Q: What does CCSD(T) with measured sublimation enthalpies give for the reaction 1/2 [Cu(Me-amd)]2(g) + 1/8 O2(g) → Cu(s) + 3/4 HMe-amd(g) + 1/4 CH3NC(CH3)NCO(g) (HMe-amd: N,N'-dimethylacetamidine, Me-amd: N,N'-dimethylacetamidinate)?
A: The ΔH_rxn(298 K) is -0.35 eV.